DFT results

BaAgNbSe4 (space group P21/m) by r²SCAN+rVV10 → Bader partial charge averaged over Ag sites 0.31 e, Bader partial charge averaged over Ba sites 1.50 e, Bader partial charge averaged over Nb sites 1.68 e, Bader partial charge averaged over Se sites -0.87 e